Calculated properties

Task: estimate the rMS-RPBEl result for neutral interstitial F (F_i) in rhombohedral yttrium scandate in R-3, no. 148 (40-site supercell, all Δμ = 0 relative to the elemental phases) (remark: doubtful: it includes the strain energy of another functional's geometry).
Answer: defect formation energy -0.31 eV

Q: What does vdW-DF2 give for a neutral Al monovacancy (V_Al) (site 1 of 7) in monoclinic Al7P4As3 in Cm, no. 8 (42-site supercell, all Δμ = 0 relative to the elemental phases) (remark: doubtful: it includes the strain energy of another functional's geometry)?
A: The defect formation energy is 4.42 eV.

Task: estimate the PET-OMat-S (machine-learned potential) result for a neutral As monovacancy (V_As) (site 3 of 7) in monoclinic InAl7As7Sb in Cm, no. 8 (48-site supercell, all Δμ = 0 relative to the elemental phases).
Answer: defect formation energy 3.77 eV

Task: estimate the PET-MAD-S 1.6 (machine-learned potential) result for a neutral La monovacancy (V_La) in monoclinic LaRhSi2 in P2_1/m, no. 11 (32-site supercell, all Δμ = 0 relative to the elemental phases).
Answer: defect formation energy 3.83 eV

Task: estimate the HSE06 result for a neutral O monovacancy (V_O) (site 3 of 4) in orthorhombic CaPbTi2O6 in Amm2, no. 38 (30-site supercell, all Δμ = 0 relative to the elemental phases).
Answer: defect formation energy 5.31 eV

Task: estimate the SevenNet-l3i5 (machine-learned potential) result for a neutral Ca-on-Cu antisite in CaPt3Cu2 in P6/mmm (36-atom cell, from the pure elements).
Answer: defect formation energy -0.06 eV

Q: What does MACE-MPA-0 (machine-learned potential) give for a neutral Co-on-Ta antisite (Co_Ta) in orthorhombic TaCoSi in Pnma, no. 62 (24-site supercell, all Δμ = 0 relative to the elemental phases)?
A: The defect formation energy is 1.85 eV.

Task: estimate the PBEsol result for a neutral Mn vacancy in ScMnFe4 in F-43m (24-atom cell, from the pure elements).
Answer: defect formation energy 2.58 eV